{"compound": "restructured a-Al2O3 with F after substituting 2 F for each of 2.7 O atoms per nm²", "system": "1.11 nm² supercell", "method": "r²SCAN+rVV10", "remark": "from a provisional projection; one patch of a glass that a learned potential made", "mean F-Al ICOHP for added F bonded to 2 Al [eV]": -4.99, "mean fluorine–aluminum bond order (ICOBI) for added fluorine bound to 2 Al": 0.37}
{"compound": "AlN(10-10), with one OH on each top Al and one H on each top N, after replacing 4.3 OH per nm² by F", "system": "0.93 nm² supercell", "method": "r²SCAN+rVV10", "remark": "from a provisional projection; the starting surface has a lower form", "mean F-Al ICOHP for added F bonded to 1 Al [eV]": -7.63, "mean fluorine–aluminum bond order (ICOBI) for added fluorine bound to 1 Al": 0.61}